Relaxed structures from a DFT study of these cases:
- a Se vacancy with added H near the interface of amorphous Al2O3 on monolayer WSe2
- a Se vacancy near the interface of amorphous Al2O3 on monolayer WSe2

They can include metastable forms and reference structures, such as a clean host or a free molecule. Learned potentials proposed many of the starting structures, and made any amorphous part.

A periodic cell (Al64H9O100Se32W16, net moment 1 μB), relaxed in r2SCAN+rVV10:
221
Lattice="13.1978 0 0 0 11.4296 0 0 0 19.3007" pbc="T T T"
Se 4.53 6.829 1.445
Se 1.225 1.15 1.518
Se 4.506 1.154 1.492
Se 7.838 1.163 1.451
Se 2.855 4.006 1.512
Se 6.165 4 1.506
Se 7.829 6.844 1.492
Se 1.21 6.863 1.523
Se 11.124 6.878 1.514
Se 2.853 9.725 1.487
Se 6.143 9.732 1.481
Se 9.466 9.723 1.48
Se 12.76 9.739 1.502
Se 11.102 1.142 1.556
Se 9.44 4.02 1.569
Se 12.755 4.032 1.572
W 6.202 0.247 3.138
W 4.489 8.701 3.127
W 7.811 8.762 3.131
W 2.858 0.201 3.166
W 9.429 0.189 3.167
W 12.786 0.204 3.193
W 1.221 3.039 3.2
W 7.79 3.015 3.188
W 4.51 3.053 3.17
W 11.098 3.056 3.208
W 2.911 5.923 3.166
W 6.156 5.913 3.161
W 9.485 5.942 3.195
W 12.743 5.935 3.206
W 1.21 8.783 3.165
W 11.111 8.77 3.168
Se 4.523 1.141 4.824
Se 11.086 1.134 4.844
Se 2.875 4.013 4.848
Se 6.15 4.013 4.839
Se 1.236 6.872 4.819
Se 4.541 6.856 4.85
Se 7.8 6.884 4.829
Se 2.886 9.713 4.807
Se 6.136 9.731 4.754
Se 9.441 9.704 4.802
Se 12.758 9.722 4.844
Se 1.235 1.145 4.865
Se 7.811 1.13 4.867
Se 9.436 4.009 4.856
Se 12.764 4.01 4.865
Se 11.116 6.898 4.88
H 1.79 10.653 6.925
H 1.113 7.381 7.007
H 8.772 1.058 7.082
H 9.38 6.083 7.404
O 12.486 0.668 7.706
H 7.03 8.229 7.717
O 6.604 9.107 7.817
O 9.252 10.231 7.77
O 1.437 10.382 7.782
O 9.168 1.483 7.871
O 1.462 2.491 8
O 9.274 5.325 7.986
O 1.011 7.512 7.976
O 3.938 7.386 8.128
O 6.652 6.077 8.216
Al 10.859 1.149 8.257
O 6.896 3.339 8.311
O 11.898 8.986 8.277
O 6.666 0.423 8.363
O 4.238 1.85 8.432
O 11.869 5.799 8.383
Al 12.91 10.495 8.43
Al 13.097 2.202 8.536
O 11.449 2.891 8.479
Al 4.974 8.802 8.542
Al 7.688 10.444 8.452
O 4.173 4.652 8.617
O 4.103 10.298 8.633
Al 12.541 7.323 8.694
Al 5.22 3.268 8.772
Al 7.745 4.897 8.849
Al 10.695 4.598 8.918
Al 10.345 9.618 8.943
Al 5.032 0.357 9.002
Al 5.125 6.229 8.952
Al 2.422 7.282 9.017
Al 8.017 2.205 9.059
Al 2.6 2.001 9.154
Al 2.295 10.261 9.379
O 11.139 11.228 9.533
O 9.151 3.56 9.571
O 2.053 5.828 9.897
O 5.612 7.926 9.883
O 0.529 10.034 9.941
O 9.793 8.311 9.958
O 2.554 0.447 10.051
O 2.684 8.626 10.191
O 8.099 10.342 10.19
O 13.107 1.731 10.279
Al 3.354 4.636 10.263
O 2.403 3.138 10.541
O 12.966 7.362 10.472
O 7.636 1.612 10.637
O 5.254 3.24 10.568
O 4.994 0.533 10.745
O 7.45 4.949 10.684
O 10.479 5.407 10.681
O 4.732 5.79 10.718
Al 11.855 0.699 11.175
Al 0.75 5.946 11.165
Al 8.44 8.861 11.184
Al 9.06 4.335 11.293
O 13.099 4.368 11.286
Al 10.659 7.225 11.299
Al 13.023 9.231 11.39
Al 8.409 0.176 11.495
Al 6.032 1.741 11.582
Al 0.817 2.731 11.581
Al 5.879 4.624 11.642
Al 5.589 7.551 11.557
Al 3.407 0.536 11.69
O 10.111 0.81 11.694
O 11.358 8.832 11.91
O 8.995 7.344 11.972
Al 2.844 8.589 11.995
O 6.777 8.777 12.06
O 10.294 3.363 12.175
Al 11.567 4.616 12.209
O 12.647 10.85 12.158
O 3.46 10.271 12.407
O 1.832 6.121 12.497
O 1.157 8.773 12.529
O 8.904 9.992 12.55
O 6.922 0.358 12.591
O 1.757 0.972 12.568
O 12.411 1.791 12.69
O 6.5 3.199 12.706
O 6.297 6.252 12.674
O 11.562 6.378 12.678
O 4.212 7.696 12.664
O 4.197 1.795 12.827
O 1.656 3.401 13.121
O 4.375 4.669 13.068
O 8.611 5.012 13.14
Al 10.447 1.819 13.25
Al 7.975 6.654 13.155
Al 10.59 9.847 13.216
Al 0.202 0.436 13.488
Al 2.465 5.042 13.743
Al 7.184 9.529 13.657
O 8.607 2.098 13.794
Al 4.857 6.359 13.845
Al 2.627 1.884 13.932
O 12.07 4.199 13.863
Al 5.095 3.121 13.961
Al 7.902 3.701 14.052
Al 3.799 10.276 14.147
O 10.701 11.385 14.092
Al 7.386 0.906 14.188
Al 11.644 6.961 14.328
Al 1.018 8.873 14.282
Al 0.336 3.469 14.425
O 7.755 7.909 14.382
O 10.759 8.546 14.48
O 5.433 9.838 14.63
O 0.34 10.456 14.705
O 2.719 9.005 14.844
O 7.779 10.753 14.817
O 3.201 0.359 14.882
O 0.822 1.781 14.885
O 6.411 4.222 14.914
O 3.409 6.115 14.853
O 6.012 1.708 14.973
O 10.841 2.215 15.005
O 3.545 3.102 14.992
O 0.047 7.557 14.966
O 1.261 4.835 15.087
Al 11.059 3.952 15.347
O 10.905 5.826 15.488
O 5.684 6.865 15.494
Al 10.514 0.555 15.776
O 9.161 4.051 15.82
Al 7.404 7.527 16.126
Al 10.406 8.838 16.225
O 12.646 3.522 16.263
O 8.787 1.098 16.379
Al 4.232 6.333 16.377
Al 5.622 10.04 16.422
O 12.125 0.446 16.568
Al 6.451 4.593 16.623
O 9.243 7.604 16.605
O 9.786 10.391 16.595
Al 0.062 10.49 16.554
Al 8.088 10.806 16.575
Al 3.082 0.412 16.659
Al 5.932 1.655 16.745
Al 0.191 1.777 16.7
Al 9.474 5.835 16.683
Al 2.877 8.861 16.668
Al 3.463 3.369 16.751
Al 0.728 4.719 16.756
Al 0.045 7.721 16.804
O 7.036 9.113 16.84
O 7.608 5.867 16.916
O 12.011 8.98 16.933
Al 8.792 2.71 16.998
O 4.674 4.697 17.031
O 1.199 9.083 17.012
O 3.929 10.275 16.965
O 6.447 0.041 17.112
O 1.383 0.389 17.087
O 4.183 1.764 17.19
O 6.997 2.998 17.299
O 1.841 3.467 17.346
O 3.558 7.497 17.385
O 0.21 6.175 17.497
O 10.127 2.749 18.109
O 10.332 5.331 18.126
H 11.226 5.685 18.213
H 11.698 2.235 18.35
H 10.309 3.701 18.325
O 12.695 2.079 18.42
H 13.049 2.803 18.965

A periodic cell (Al64H9O100Se32W16, charge -1), relaxed in r2SCAN+rVV10:
221
Lattice="13.1978 0 0 0 11.4296 0 0 0 19.3007" pbc="T T T"
Se 1.907 2.133 1.387
Se 5.188 2.143 1.382
Se 8.478 2.141 1.393
Se 0.229 4.998 1.412
Se 3.538 4.99 1.392
Se 6.839 4.993 1.41
Se 1.887 7.84 1.389
Se 5.198 7.832 1.387
Se 8.493 7.831 1.399
Se 11.771 7.837 1.398
Se 0.234 10.704 1.36
Se 3.54 10.703 1.374
Se 6.839 10.698 1.374
Se 10.126 10.708 1.38
Se 11.745 2.108 1.454
Se 10.103 4.993 1.469
W 0.257 1.173 3.038
W 3.544 1.18 3.048
W 6.826 1.178 3.04
W 5.188 9.745 3.041
W 8.482 9.747 3.049
W 1.886 9.758 3.037
W 11.788 9.751 3.038
W 10.112 1.175 3.072
W 1.892 4.035 3.064
W 5.183 4.04 3.066
W 8.467 4.029 3.094
W 11.782 4.042 3.078
W 0.232 6.9 3.065
W 3.547 6.892 3.058
W 6.839 6.895 3.076
W 10.133 6.899 3.093
Se 1.894 2.124 4.72
Se 5.186 2.126 4.724
Se 8.453 2.114 4.733
Se 11.817 2.13 4.699
Se 0.241 4.99 4.741
Se 3.533 4.989 4.735
Se 1.891 7.859 4.704
Se 5.188 7.855 4.728
Se 8.479 7.861 4.747
Se 11.792 7.864 4.739
Se 0.235 10.704 4.705
Se 3.539 10.701 4.708
Se 6.829 10.71 4.705
Se 10.14 10.698 4.702
Se 6.82 4.992 4.753
Se 10.134 4.979 4.763
H 10.197 1.535 6.224
H 1.556 8.189 7.069
H 1.762 0.307 7.258
H 9.616 6.732 7.495
Al 10.561 0.937 7.603
O 12.347 1.013 7.806
H 7.535 8.944 7.77
O 9.752 10.7 7.811
O 7.041 9.778 7.851
O 1.562 11.018 7.872
O 1.457 2.587 7.968
O 9.549 5.911 7.988
O 1.439 8.091 8.029
O 4.325 7.917 8.149
O 6.959 6.552 8.172
O 12.239 9.453 8.307
O 6.71 0.882 8.356
O 7.185 3.808 8.396
O 11.799 3.764 8.353
O 12.117 6.516 8.354
O 4.372 2.353 8.454
Al 13.007 2.589 8.502
Al 8.139 11.333 8.501
O 9.238 1.486 8.581
O 4.502 5.138 8.574
Al 5.418 9.349 8.552
Al 12.958 7.896 8.742
O 4.321 10.719 8.658
Al 13.068 11.034 8.704
Al 5.485 3.698 8.77
Al 11.038 5.237 8.859
Al 8.043 5.399 8.856
Al 5.461 6.721 8.943
Al 5.152 0.832 9.038
Al 2.687 2.423 9.118
Al 2.832 7.757 9.074
Al 10.703 9.973 9.089
Al 8.382 2.787 9.24
Al 2.547 10.701 9.406
O 9.425 4.179 9.593
O 2.385 6.273 9.879
O 6.02 8.426 9.891
O 11.596 11.31 9.884
O 9.951 8.715 9.978
O 2.806 0.9 10.072
O 0.871 10.484 10.088
Al 3.68 5.036 10.217
O 8.407 10.898 10.225
O 0.024 2.178 10.285
O 3.007 9.074 10.263
O 2.552 3.614 10.455
O 0.172 7.874 10.511
O 5.378 3.792 10.593
O 7.687 5.468 10.71
O 10.76 5.968 10.706
O 4.989 6.324 10.698
O 5.204 1.03 10.786
O 7.806 2.205 10.769
Al 1.091 6.437 11.146
Al 12.033 1.11 11.178
Al 8.668 9.399 11.202
O 0.164 4.907 11.307
Al 9.337 4.908 11.291
Al 10.842 7.72 11.345
Al 8.65 0.731 11.514
Al 0.977 3.236 11.532
Al 0.07 9.688 11.453
Al 6.2 2.239 11.636
Al 6.112 5.176 11.632
Al 5.862 8.109 11.573
Al 3.619 1.005 11.709
O 10.336 1.359 11.747
O 11.593 9.279 11.899
O 9.207 7.881 12.033
Al 3.077 9.046 12.054
O 7.024 9.346 12.101
O 10.537 3.92 12.207
Al 11.824 5.17 12.212
O 12.767 11.292 12.336
O 2.145 6.695 12.493
O 3.708 10.758 12.452
O 2.001 1.431 12.608
O 1.408 9.308 12.614
O 9.185 10.522 12.591
O 7.157 0.838 12.652
O 12.681 2.309 12.715
O 6.699 3.736 12.716
O 6.549 6.787 12.696
O 11.796 6.909 12.718
O 4.497 8.224 12.709
O 4.447 2.313 12.84
O 1.921 3.91 13.085
O 4.616 5.211 13.09
O 8.851 5.553 13.175
Al 8.211 7.194 13.217
Al 10.944 10.451 13.176
Al 10.713 2.374 13.277
Al 0.441 0.959 13.527
Al 2.756 5.582 13.724
Al 7.507 10.12 13.661
O 8.841 2.65 13.848
Al 2.87 2.406 13.928
Al 8.058 4.216 13.941
O 12.33 4.729 13.859
Al 5.128 6.908 13.873
Al 5.318 3.665 13.983
O 10.937 0.534 14.145
Al 7.627 1.445 14.218
Al 4.077 10.808 14.175
Al 11.933 7.553 14.333
Al 1.299 9.448 14.348
Al 0.607 4.014 14.384
O 8.016 8.478 14.42
O 11.091 9.156 14.487
O 5.709 10.407 14.679
O 0.625 11.024 14.789
O 3.475 0.901 14.906
O 1.094 2.337 14.898
O 6.673 4.777 14.921
O 3.685 6.645 14.889
O 3 9.553 14.912
O 8.056 11.323 14.887
O 6.265 2.267 15.003
O 11.1 2.788 15.041
O 3.786 3.639 15.005
O 1.525 5.388 15.038
O 0.337 8.125 15.015
Al 11.339 4.533 15.356
O 11.228 6.419 15.5
O 5.969 7.407 15.529
Al 10.783 1.131 15.818
O 9.534 4.667 15.958
Al 7.696 8.107 16.162
Al 10.702 9.423 16.22
O 12.941 4.096 16.256
Al 4.513 6.888 16.405
O 9.097 1.677 16.494
Al 5.912 10.62 16.451
O 12.397 1.021 16.628
Al 6.759 5.178 16.622
O 9.54 8.187 16.605
O 10.072 10.958 16.645
Al 0.341 11.059 16.618
Al 8.38 11.387 16.635
Al 3.368 0.98 16.675
Al 0.459 2.34 16.669
Al 1.021 5.307 16.715
Al 9.804 6.419 16.706
Al 3.164 9.427 16.726
Al 6.223 2.239 16.777
Al 3.757 3.947 16.759
Al 0.324 8.296 16.837
O 7.31 9.681 16.904
O 7.912 6.45 16.955
O 12.294 9.559 16.978
O 4.215 10.846 17.018
O 1.668 0.977 17.117
Al 9.116 3.311 17.057
O 4.981 5.255 17.05
O 1.485 9.652 17.09
O 6.731 0.624 17.16
O 4.465 2.339 17.214
O 7.298 3.583 17.316
O 2.163 4.134 17.377
O 3.844 8.05 17.426
O 0.5 6.742 17.511
O 10.743 6.02 18.142
H 11.664 6.317 18.103
O 10.444 3.395 18.194
H 10.652 4.357 18.323
O 13.082 2.758 18.401
H 12.089 2.938 18.357
H 0.304 3.524 18.825

A periodic cell (Al64H9O100Se32W16, charge -1), relaxed in r2SCAN+rVV10:
221
Lattice="13.1978 0 0 0 11.4296 0 0 0 19.3007" pbc="T T T"
Se 2.007 0.66 1.446
Se 5.29 0.656 1.405
Se 8.624 0.651 1.432
Se 5.312 6.324 1.437
Se 0.362 9.193 1.449
Se 3.651 9.203 1.424
Se 6.965 9.181 1.391
Se 10.274 9.204 1.437
Se 11.901 0.632 1.497
Se 3.657 3.496 1.466
Se 6.984 3.495 1.465
Se 2.004 6.335 1.467
Se 8.621 6.33 1.466
Se 11.917 6.337 1.496
Se 0.372 3.525 1.569
Se 10.294 3.511 1.556
W 6.933 11.1 3.04
W 5.318 2.539 3.114
W 8.616 2.538 3.148
W 3.668 5.398 3.13
W 6.959 5.399 3.13
W 2.024 8.245 3.113
W 5.313 8.246 3.076
W 11.908 8.25 3.127
W 8.614 8.255 3.089
W 0.383 11.101 3.108
W 3.663 11.115 3.09
W 10.249 11.096 3.125
W 2.033 2.538 3.161
W 11.916 2.534 3.2
W 0.37 5.427 3.185
W 10.267 5.418 3.171
Se 8.538 0.59 4.736
Se 6.956 9.212 4.718
Se 2.031 0.617 4.789
Se 5.318 0.618 4.754
Se 11.933 0.584 4.778
Se 3.689 3.494 4.808
Se 6.957 3.492 4.801
Se 10.25 3.507 4.846
Se 2.044 6.365 4.818
Se 5.316 6.367 4.784
Se 8.59 6.381 4.792
Se 11.909 6.375 4.843
Se 0.372 9.199 4.775
Se 3.683 9.212 4.759
Se 10.249 9.193 4.783
Se 0.384 3.499 4.851
H 10.14 1.479 6.215
H 1.336 11.218 7.197
H 0.989 8.404 7.287
H 9.158 6.302 7.446
Al 10.158 0.662 7.556
H 7.076 8.61 7.746
O 9.344 10.405 7.727
O 6.585 9.444 7.841
O 11.925 0.642 7.872
O 1.106 10.562 7.871
O 1.004 2.228 7.962
O 9.088 5.499 7.966
O 0.946 7.732 7.986
O 6.495 6.178 8.143
O 3.861 7.56 8.107
O 6.252 0.536 8.348
O 11.779 9.082 8.293
O 8.752 1.17 8.435
O 3.907 1.984 8.437
O 6.7 3.446 8.376
O 11.337 3.369 8.391
O 11.648 6.121 8.356
Al 7.696 11.003 8.434
Al 12.57 2.22 8.534
Al 4.955 8.989 8.524
O 4.02 4.78 8.552
O 3.861 10.359 8.65
Al 12.472 7.513 8.732
Al 12.607 10.649 8.736
Al 5.003 3.34 8.753
Al 7.571 5.024 8.839
Al 10.565 4.845 8.867
Al 4.993 6.358 8.909
Al 4.694 0.471 9.027
Al 2.355 7.394 9.014
Al 10.227 9.63 9.044
Al 2.23 2.059 9.11
Al 7.893 2.414 9.202
Al 2.095 10.328 9.419
O 8.941 3.792 9.586
O 1.886 5.919 9.827
O 5.556 8.044 9.847
O 9.492 8.351 9.928
O 11.136 10.91 9.903
O 2.336 0.535 10.062
O 0.418 10.107 10.105
Al 3.19 4.689 10.194
O 2.548 8.694 10.234
O 7.985 10.537 10.155
O 12.774 1.792 10.307
O 2.081 3.256 10.446
O 12.858 7.488 10.508
O 4.902 3.42 10.57
O 7.343 1.809 10.73
O 7.203 5.094 10.687
O 10.278 5.58 10.689
O 4.509 5.961 10.672
O 4.731 0.659 10.776
Al 0.601 6.052 11.115
Al 8.187 9.018 11.139
Al 11.565 0.725 11.188
Al 8.849 4.522 11.279
O 12.876 4.519 11.298
Al 10.363 7.335 11.316
Al 8.183 0.342 11.49
Al 0.515 2.857 11.532
Al 5.368 7.71 11.528
Al 12.778 9.304 11.451
Al 5.751 1.855 11.615
Al 5.63 4.79 11.611
Al 3.143 0.638 11.702
O 9.859 0.977 11.72
O 11.107 8.883 11.905
O 8.709 7.494 11.969
Al 2.596 8.676 12.026
O 6.532 8.962 12.042
O 10.054 3.536 12.194
Al 11.339 4.779 12.206
O 12.294 10.899 12.333
O 3.212 10.383 12.432
O 1.658 6.268 12.462
O 8.691 10.125 12.542
O 6.69 0.457 12.625
O 1.509 1.052 12.596
O 0.926 8.895 12.595
O 12.173 1.907 12.726
O 6.22 3.349 12.69
O 6.053 6.401 12.666
O 11.274 6.511 12.72
O 4.006 7.841 12.673
O 3.948 1.928 12.833
O 1.423 3.514 13.088
O 4.124 4.819 13.064
O 8.36 5.17 13.138
Al 7.72 6.809 13.163
Al 10.432 10.039 13.168
Al 10.221 1.984 13.255
Al 13.154 0.565 13.525
Al 7.007 9.714 13.61
Al 2.255 5.176 13.714
O 8.354 2.263 13.802
Al 4.624 6.517 13.836
Al 2.378 2.012 13.927
Al 7.591 3.838 13.944
O 11.839 4.337 13.86
Al 4.832 3.27 13.954
O 10.408 0.123 14.118
Al 7.165 1.044 14.209
Al 3.562 10.416 14.161
Al 11.411 7.143 14.336
Al 0.797 9.028 14.329
Al 0.109 3.609 14.391
O 7.516 8.076 14.379
O 10.565 8.747 14.487
O 5.189 10.003 14.657
O 0.131 10.608 14.769
O 7.551 10.889 14.839
O 2.961 0.503 14.903
O 0.589 1.93 14.899
O 6.168 4.377 14.89
O 3.179 6.261 14.854
O 2.497 9.148 14.892
O 5.773 1.856 14.965
O 10.591 2.382 15.033
O 3.299 3.244 14.992
O 13.02 7.713 14.998
O 1.037 4.974 15.05
Al 10.834 4.125 15.343
O 10.716 6.004 15.518
O 5.461 7.007 15.492
Al 10.257 0.712 15.784
O 8.972 4.255 15.855
Al 7.176 7.694 16.119
Al 10.18 9.015 16.223
O 12.432 3.684 16.259
O 8.524 1.25 16.36
Al 4.005 6.488 16.372
Al 5.381 10.199 16.429
O 11.873 0.584 16.572
Al 6.231 4.767 16.591
O 9.02 7.769 16.596
Al 13.025 10.639 16.589
Al 7.846 10.95 16.588
Al 2.837 0.572 16.674
Al 5.697 1.812 16.733
Al 13.111 1.922 16.673
Al 3.247 3.536 16.749
Al 0.52 4.884 16.728
Al 9.26 5.995 16.686
Al 2.652 9.016 16.706
O 9.545 10.552 16.651
Al 13.01 7.874 16.823
Al 8.553 2.878 16.935
O 7.383 6.037 16.925
O 6.79 9.265 16.864
O 4.462 4.856 17.026
O 11.779 9.137 16.968
O 3.69 10.44 17.012
O 6.209 0.2 17.126
O 1.135 0.564 17.116
O 0.972 9.234 17.061
O 3.951 1.924 17.201
O 6.764 3.164 17.265
O 1.655 3.7 17.381
O 3.354 7.65 17.404
O 0.011 6.329 17.508
O 9.859 2.89 18.079
O 10.114 5.493 18.145
H 11.027 5.806 18.194
H 11.42 2.424 18.314
H 10.05 3.845 18.282
O 12.416 2.255 18.382
H 12.818 2.95 18.934

A periodic cell (Al64H9O100Se32W16, charge +1), relaxed in r2SCAN+rVV10:
221
Lattice="13.1978 0 0 0 11.4296 0 0 0 19.3007" pbc="T T T"
Se 4.277 1.085 1.518
Se 7.589 1.094 1.521
Se 2.626 3.93 1.533
Se 5.933 3.932 1.528
Se 0.977 6.793 1.545
Se 4.286 6.774 1.499
Se 7.597 6.781 1.512
Se 2.626 9.655 1.506
Se 5.932 9.657 1.488
Se 9.242 9.652 1.511
Se 12.53 9.664 1.53
Se 0.997 1.074 1.562
Se 10.883 1.083 1.559
Se 9.226 3.954 1.568
Se 12.523 3.969 1.594
Se 10.887 6.808 1.558
W 2.648 0.121 3.196
W 5.929 0.129 3.173
W 9.225 0.12 3.188
W 12.538 0.125 3.215
W 0.993 2.987 3.226
W 4.28 2.985 3.199
W 7.579 2.993 3.208
W 10.869 2.99 3.229
W 2.65 5.834 3.191
W 5.937 5.843 3.183
W 9.233 5.855 3.218
W 12.524 5.86 3.236
W 0.988 8.711 3.19
W 4.286 8.688 3.153
W 7.576 8.696 3.161
W 10.884 8.708 3.204
Se 1.007 6.802 4.848
Se 4.297 6.798 4.841
Se 2.662 9.633 4.839
Se 5.919 9.649 4.815
Se 9.206 9.639 4.837
Se 0.999 1.071 4.873
Se 4.293 1.075 4.86
Se 7.574 1.074 4.851
Se 10.864 1.065 4.867
Se 2.644 3.94 4.883
Se 5.924 3.947 4.866
Se 9.218 3.945 4.889
Se 12.532 3.94 4.899
Se 7.568 6.812 4.857
Se 10.874 6.817 4.895
Se 12.538 9.652 4.872
H 1.262 7.451 7.026
H 8.651 1.375 7.079
H 1.696 11.029 7.059
H 9.486 6.193 7.443
O 12.307 0.578 7.679
O 6.824 9.011 7.825
O 1.429 10.485 7.81
O 9.2 1.582 7.864
O 1.375 2.229 7.94
H 7.164 8.082 7.883
O 9.526 10.432 7.88
O 9.367 5.399 7.972
O 1.179 7.602 7.989
Al 10.591 0.485 8.075
O 4.067 7.401 8.126
O 6.645 0.27 8.236
O 6.765 6.158 8.205
O 7.004 3.381 8.333
O 11.926 5.978 8.349
O 4.279 1.855 8.402
O 11.585 3.179 8.407
O 11.988 8.989 8.36
Al 7.79 10.438 8.434
Al 12.948 2.162 8.482
Al 5.118 8.818 8.518
Al 12.947 10.537 8.547
O 4.303 4.66 8.568
O 4.152 10.264 8.587
Al 5.311 3.248 8.745
Al 12.727 7.387 8.732
Al 10.84 4.702 8.872
Al 7.852 4.98 8.857
Al 5.229 6.238 8.944
Al 5.062 0.336 8.96
Al 2.565 7.282 9.046
Al 2.59 1.958 9.087
Al 8.209 2.373 9.135
Al 10.458 9.503 9.128
Al 2.366 10.248 9.372
O 9.254 3.689 9.607
O 11.226 11.097 9.65
O 2.187 5.795 9.868
O 5.722 7.969 9.893
O 9.668 8.194 9.896
O 2.639 0.431 10.033
O 0.623 10.058 10.01
O 13.105 1.69 10.245
Al 3.48 4.579 10.221
O 2.777 8.629 10.208
O 8.211 10.358 10.154
O 2.429 3.123 10.451
O 0.014 7.392 10.474
O 7.678 1.609 10.575
O 5.274 3.278 10.552
O 5.064 0.538 10.706
O 7.513 5 10.689
O 10.572 5.471 10.682
O 4.81 5.815 10.692
Al 0.896 5.934 11.142
Al 11.885 0.706 11.176
Al 8.456 8.878 11.201
Al 9.15 4.424 11.31
O 13.185 4.391 11.271
Al 10.641 7.207 11.304
Al 13.102 9.18 11.386
Al 8.478 0.194 11.48
Al 6.08 1.751 11.549
Al 0.851 2.729 11.522
Al 5.941 4.666 11.631
Al 5.652 7.595 11.564
Al 3.472 0.53 11.665
O 10.151 0.883 11.668
O 11.372 8.827 11.696
O 9.029 7.382 12.021
Al 2.906 8.594 12.01
O 6.822 8.843 12.078
O 10.365 3.426 12.188
Al 11.662 4.661 12.195
O 12.56 10.789 12.248
O 3.541 10.279 12.408
O 1.94 6.149 12.491
O 9.013 10.04 12.5
O 6.989 0.398 12.562
O 1.804 0.941 12.553
O 1.224 8.809 12.556
O 12.481 1.795 12.663
O 6.56 3.22 12.673
O 6.359 6.289 12.676
O 11.636 6.427 12.664
O 4.283 7.717 12.678
O 4.256 1.804 12.794
O 4.447 4.689 13.05
O 1.727 3.397 13.077
O 8.671 5.049 13.146
Al 10.759 9.948 13.095
Al 10.505 1.865 13.245
Al 8.022 6.682 13.196
Al 0.249 0.448 13.496
Al 2.555 5.047 13.726
Al 7.225 9.561 13.684
O 8.668 2.136 13.797
O 12.156 4.234 13.847
Al 4.926 6.385 13.849
Al 2.682 1.89 13.898
Al 5.149 3.139 13.937
Al 7.929 3.72 13.992
O 10.738 0.026 14.065
Al 3.868 10.302 14.147
Al 7.443 0.941 14.16
Al 11.743 7.002 14.309
Al 1.1 8.905 14.303
Al 0.415 3.486 14.39
O 7.805 7.958 14.394
O 10.903 8.624 14.384
O 5.501 9.873 14.646
O 0.414 10.483 14.719
O 7.843 10.801 14.805
O 3.267 0.388 14.874
O 6.074 1.743 14.95
O 0.875 1.798 14.866
O 6.478 4.257 14.889
O 3.486 6.122 14.858
O 2.798 9.034 14.864
O 10.913 2.263 14.999
O 3.601 3.124 14.962
O 0.144 7.576 14.969
O 1.341 4.844 15.057
Al 11.143 4 15.332
O 11.01 5.878 15.481
O 5.761 6.888 15.499
Al 10.572 0.593 15.753
O 9.278 4.11 15.855
Al 7.482 7.569 16.137
Al 10.489 8.884 16.133
O 12.726 3.552 16.258
O 8.873 1.139 16.401
Al 4.305 6.365 16.379
Al 5.688 10.082 16.438
O 9.334 7.645 16.544
Al 3.143 0.456 16.65
O 12.178 0.466 16.556
Al 6.534 4.642 16.598
O 9.855 10.419 16.55
Al 0.122 10.514 16.554
Al 8.163 10.85 16.56
Al 6.006 1.701 16.725
Al 0.225 1.797 16.675
Al 3.541 3.411 16.723
Al 0.812 4.753 16.73
Al 9.568 5.874 16.672
Al 2.947 8.899 16.685
Al 0.113 7.746 16.797
O 7.693 5.912 16.921
O 12.075 9.008 16.9
O 7.108 9.156 16.851
Al 8.88 2.761 16.998
O 4.758 4.728 17.022
O 1.265 9.112 17.032
O 3.993 10.321 16.982
O 6.521 0.088 17.106
O 1.442 0.435 17.087
O 4.256 1.806 17.174
O 7.076 3.044 17.278
O 1.939 3.541 17.355
O 3.645 7.537 17.393
O 0.286 6.201 17.492
O 10.418 5.398 18.138
O 10.181 2.807 18.16
H 11.331 5.715 18.18
H 11.727 2.292 18.334
H 10.37 3.767 18.342
O 12.725 2.106 18.41
H 13.099 2.846 18.913
